[r²SCAN+rVV10 shifted to the HSE06 gap] CmBr4 [P-1]: index of refraction at 18° to the b-axis for a wavelength of 589 nm = 1.98, RI at 589 nm (25° from the c axis) = 1.99, refractive index for 589 nm light polarised at an angle of 29° to the a-axis = 2.88